First-principles data

With HSE06, we obtain for Cs₃Mo₂N₅ (R3̄c) (element: Cs) an avg. E_bind per interstitial Cs atom of 0.39 eV, a ΔV/V0 on Cs insertion of 0.9 % and a calculated band gap after filling with cesium of 0.00 eV.